According to HSE06 hybrid DFT, a (11-20) film of HgGeS (about 9 Å thick, with Si for the outermost Ge) has a valence band maximum below the vacuum level of 5.42 eV. At the DFT (PBEsol) level, a (0 0 1)-oriented surface of Pb₂O₃ [Pnma] (11.7-Å-thick slab) (remark: doubtful: the cells may differ in a second way, such as a distortion that only some of them made, so their differences needn't come from the stated change) shows a valence band maximum below the vacuum level of 5.01 eV. According to DFT (PBEsol), a (11-20) film of In2Ga2P3As (about 10 Å thick (on the ordered crystal's own axes)) has a valence band maximum below the vacuum level of 5.15 eV. According to HISS, a (1 0 0)-oriented surface of Al₆PAs₅ [C2] (6.0-Å-thick slab) has a valence band maximum below the vacuum level of 6.19 eV. According to HISS, the (110) surface of CuV2O6 [P-1] (9.6 Å film) has a valence band maximum below the vacuum level of 9.94 eV. At the r2SCAN+rVV10 level, a (101̄1)-oriented surface of Zr₂N₂Se [P6₃/mmc] (9.2-Å-thick slab) shows a valence band maximum below the vacuum level of 5.89 eV. According to vdW-DF3-opt2, a (1 0 0)-oriented surface of InScY₂N₄ [Pmm2] (11.9-Å-thick slab) has a valence band maximum below the vacuum level of 3.88 eV. According to r2SCAN+D3(BJ), a two-dimensional (2D) nanosheet of Pt₂SnS₂Se₄ [C2/m] (number of layers: 1) has a valence band maximum below the vacuum level of 6.19 eV. According to r2SCAN+D3(BJ)-ATM, the (010) surface of InAlTe3 [Cc] (12.9 Å film) has a valence band maximum below the vacuum level of 5.20 eV. At the DFT (PBEsol) level, a (1 1 0)-oriented surface of ScRbO₂ [I4̄2d] (4.2-Å-thick slab) shows a valence band maximum below the vacuum level of 4.28 eV. At the TM level, a two-dimensional (2D) nanosheet of BiTe₂ [C2/m] (2-layer-thick film) shows a valence band maximum below the vacuum level of 4.57 eV. At the PBEsol+D3(BJ) level, a (1 0 0)-oriented surface of AgCsBr₂ [P4/nmm] (10.4-Å-thick slab) shows a valence band maximum below the vacuum level of 5.37 eV.